Within r2SCAN, SmRuGe (space group No. 139) is found to have a shear modulus of 52 GPa and a modulus of elasticity of 130 GPa.
Within r2SCAN, Nb8SnC6As4 (space group P2/m) is found to have a mean atomic volume of 15.3 Å³ per atom.